Calculated properties

* hexagonal tungsten disilicide in P6_222, #180, Ge_Si, substituted fraction x = 1/18: r²SCAN+D3(BJ)-ATM substitution energy 0.86 eV
* BaSr3Au4Sn4 in C2/m, #12: DFT-PBEsol volume 27.4 Å³/atom
* TiSnPt2S8 in P3m1, neutral Sn interstitial, 36-atom cell, from the pure elements: DFT (LDA) (remark: doubtful: it includes the strain energy of another functional's geometry) defect formation energy -0.41 eV
* Fe3Sn4 in C2/m, neutral Sn interstitial, 28-atom cell: DFT-PBEsol largest shift of a host atom 2.427 Å
* Hf6N5 in C2/m, #12, (110) facet, 9.1 Å thick: DFT-PBEsol work function 3.61 eV
* CsUCuSe3 in Cmcm, #63: DFT-PBEsol density of states within about 0.4 eV of the Fermi level 0.997 states/eV per atom, spin polarisation near the Fermi level 98.39 %, largest spin moment on one atom 1.875 μB
* Y2ScZn in P4mm, #99, (110) facet, 9.7 Å thick: r²SCAN+SOC (remark: doubtful: it includes the strain energy of another functional's geometry) surface energy 1.07 J/m2
* Cu4AlGa3O8 in C2/m, #12: DFT-r2SCAN mean distance from Al to its 6 nearest neighbours 1.928 Å, mean distance from Ga to its 6 nearest neighbours 1.985 Å
* SnSi8C in Cm, #8: DFT-r2SCAN density of states within about 0.4 eV of the Fermi level 0.116 states/eV per atom
* Mg2AgGa8 in P4/mmm, #123, Ga_Mg^×, 33 atoms per supercell: r²SCAN+SOC density of states within about 0.4 eV of the Fermi level 0.350 states/eV per atom
* Fe4Pt4Ni5 in I4/m, #87: DFT-PBEsol density of states within about 0.4 eV of the Fermi level 0.908 states/eV per atom, spin polarisation near the Fermi level -47.67 %, largest spin moment on one atom 2.926 μB
* Cd3Zn4SSe6 in Cm: DFT-HSE06 energy of formation -0.82 eV/atom
* CaYSc2Se4 in P2/m: DFT-PBEsol density of states within about 0.4 eV of the Fermi level 0.488 states/eV per atom
* BaCa3Mg4Bi8 in I4mm: optPBE-vdW energy of formation -0.58 eV/atom
* Ca2CoNi3P4 in P-4m2, #115, Ca_Co^×, 40-atom host supercell, chemical potentials taken from the elemental phases: SevenNet-0 (machine-learned potential) defect formation energy 1.26 eV
* delafossite YCuO2 in R-3m, #166, Ge_Cu, substituted fraction x = 1/7: r²SCAN+D3(BJ) (remark: doubtful: the result may have an error that comes from the set-up or the analysis) largest spin moment on one atom 0.117 μB
* CrB-type manganese monoboride, (001) facet, 8.8 Å thick: DFT-HSE06 net moment 1.37 μB/atom
* Ca2LaInSeS3 in Pm, #6: DFT-HSE06 volume 26.3 Å³/atom
* HfW2TiO8 in Cmm2, #35, H_O (site 1 of 4), 12.5% H substitution: DFT-r2SCAN lattice constant b 6.869 Å, lattice constant c 5.824 Å
* VCo4Ga3 in I4/mmm, #139: DFT-PBEsol density of states within about 0.2 eV of the Fermi level 0.494 states/eV per atom, spin polarisation near the Fermi level 60.08 %, shear modulus (Hill average) 84.97 GPa, Young's modulus (Hill average) 224.6 GPa, elastic constant C11 347.1 GPa, elastic constant C12 108.3 GPa
* InAlPAs in I2_12_12_1, #24, Sn_Al, substituted fraction x = 1/8: DFT (LDA) (remark: doubtful: it includes the strain energy of another functional's geometry) substitution energy 1.82 eV
* K2HgCl4 in C2/m: DFT-PBEsol lowest optical phonon at the zone centre (negative if imaginary) 31.89 cm⁻¹, mean electronic relative permittivity 3.155, long-wavelength refractive index (mean over directions) 1.776
* Co5NiAg2 in Cm, #8, In_Ag (next to 2 Ag and 11 Co), substituted fraction x = 1/6: DFT-HSE06 (remark: doubtful: the cells may be in different spin or electronic states, so their differences needn't come from the stated change) density of states within about 0.4 eV of the Fermi level 0.251 states/eV per atom, spin polarisation near the Fermi level -16.50 %, net spin moment of the cell 31.3 μB, largest spin moment on one atom 2.154 μB
* Au2BrI in P42cm, sheet, 2 layers: rVV10 calculated smallest direct gap 1.224 eV
* Pd3Ni, (0001)-oriented film, approximately 9 Å thick, with Co on the outermost Pd sites: SOGGA density of states within about 0.2 eV of the Fermi level 1.338 states/eV per atom, spin polarisation near the Fermi level -70.75 %, largest spin moment on one atom 1.963 μB
* ZrWN2 in P-6m2, #187, H_N (next to 2 W and 3 Zr), substituted fraction x = 1/16: DFT-HSE06 substitution energy 0.81 eV
* Bi2Sb2Se3Te3, S substituting for Se (3-fold site) in a sheet, 1 in 6: LAK calculated widest gap near the Fermi level 0.756 eV, calculated gap between filled and empty levels 0.756 eV
* LiMgCl2Br in P2_1/m, #11, (001) facet, 9.0 Å thick: PET-OMat-S (machine-learned potential) surface energy 0.19 J/m2
* MoFe3Ir12 in P4/mmm, Ni substituting for Ir (site 4 of 5), 4.17% Ni: DFT-PBEsol (remark: not the ground state) density of states within about 0.4 eV of the Fermi level 1.087 states/eV per atom, spin polarisation near the Fermi level 9.88 %, net spin moment of the cell 18.38 μB, largest spin moment on one atom 2.696 μB
* BaAu2Sn in R-3m, #166, (10-10) facet, 8.2 Å thick: DFT-HSE06 (remark: doubtful: it includes the strain energy of another functional's geometry) surface energy 0.57 J/m2
* VSn4S5Se5 in P3m1, #156, v_Sn^× (site 3 of 4), 45 atoms per supercell: rVV10 mean outward shift of the defect site's first shell of neighbours -0.152 Å, largest shift of a host atom 0.180 Å
* Mg3Cd2Zn3O8 in P3m1, #156, V_Mg^× (site 1 of 3), 48-atom host supercell, chemical potentials taken from the elemental phases: vdW-DF2 (remark: doubtful: it includes the strain energy of another functional's geometry) defect formation energy 8.31 eV